DFT results

- orthorhombic ordered In0.4Ga0.6As0.8Sb0.2 (space group F222, orthorhombic), mercury replacing indium, 1 out of 6: LDA (remark: doubtful: it includes the strain energy of another functional's geometry) substitution energy 0.5 eV
- cubic AlCoIrTi (space group F-43m, cubic), ruthenium replacing iridium, 1 out of 8: AM05 (remark: doubtful: it includes the strain energy of another functional's geometry) substitution energy 0.4 eV
- beta-MoB2, rhenium replacing molybdenum, 1 out of 8: r²SCAN substitution energy 0.7 eV
- CaAl4 (space group I4/mmm), Cd substituting for Ca, 1 in 9: r²SCAN substitution energy 2.3 eV
- hexagonal Ca3As2P (space group P-62m, hexagonal), scandium replacing calcium (site 2 of 2), 1 out of 18: HSE06 substitution energy 0.1 eV
- L12 SnPt3, lead replacing tin, 1 out of 8: SG4 (remark: doubtful: it includes the strain energy of another functional's geometry) substitution energy 1.4 eV
- tetragonal ZnNiCoTi (space group I-4m2, tetragonal), copper replacing cobalt, 1 out of 8: r²SCAN substitution energy 0.4 eV
- trigonal Pb2Ag5O6 (space group P-31m, trigonal), bismuth replacing silver (3-fold site), 1 out of 10: r²SCAN substitution energy -0.3 eV
- cubic USb (space group Pm-3m, cubic), phosphorus replacing antimony, 1 out of 16: PBEsol substitution energy -0.7 eV
- monoclinic PtBa3As4 (space group C2/m, monoclinic), gold replacing platinum, 1 out of 5: r²SCAN (remark: doubtful) substitution energy 0.8 eV
- monoclinic ordered Ga0.25Al0.75N (space group Cc, monoclinic), oxygen replacing nitrogen (site 4 of 4), 1 out of 16: MS-PBEl (remark: doubtful: it includes the strain energy of another functional's geometry) substitution energy -0.5 eV
- tetragonal Zn4Ni2Ir (space group I4/mmm, tetragonal), ruthenium replacing iridium, 1 out of 4: PET-OMat-S (machine-learned potential) substitution energy 0.6 eV